CH3CH(CH2)N adsorbed on the Co/Si termination of CoSi2(110) / rev-vdW-DF2 / d_C–N of the adsorbed species 1.47 angstrom